DFT results

When Ba3HfV2O9 (space group C2, #5) is calculated with r2SCAN+U, the mean Bader charge on barium atoms is 1.58 e, the mean Bader charge on hafnium atoms is 2.64 e, the mean Bader charge on vanadium atoms is 2.19 e and the mean Bader charge on oxygen atoms is -1.31 e.

We ran r2SCAN+U on SrMnCr2O8 (space group P-3m1) and found that its conduction-band density-of-states effective mass is 3.2 m_0, its NC (300 K) is 1.5e+20 per cm³, its splitting between the lowest CB and the next like-spin CB is 0.15 eV, its energy distance to the bottom of the conduction band of opposite spin is 0.13 eV, its effective mass of a hole (m*h) is 6.6 m_0 and its hole DOS effective mass is 11 m_0.

When HfIrZn11 (space group C2/m) is calculated with r2SCAN, the mean Bader charge on hafnium atoms is 1.55 e, the mean Bader charge on iridium atoms is -1.36 e and the mean Bader charge on zinc atoms is -0.02 e.

When Sc9Al3O2 (space group P-3m1, #164) is calculated with r2SCAN, the orbital-resolved DOS at EF for Sc 3d (eV⁻¹ per Sc atom) is 0.85, the orbital-resolved DOS at EF for Al 3p (eV⁻¹ per Al atom) is 0.071 and the orbital-resolved DOS at EF for O 2p (eV⁻¹ per O atom) is 0.045.

When LiLaIn2Cl6 (space group C2/m, #12) is calculated with r2SCAN+rVV10, the energy separation between the two highest valence bands is 0.00 eV.

We ran HSE06 on Mg4B6O13 (space group I-43m, #217) and found that its computed energy band gap is 6.74 eV.

When spinel CoFe2O4 (space group Fd-3m) is calculated with r2SCAN+U, the stiffness coefficient c11 is 247 GPa, the stiffness coefficient c12 is 151 GPa and the stiffness coefficient c44 is 93.7 GPa.

We ran r2SCAN+rVV10 on ScMgBi2 (space group R3m) and found that its formation energy per atom is -0.44 eV/atom.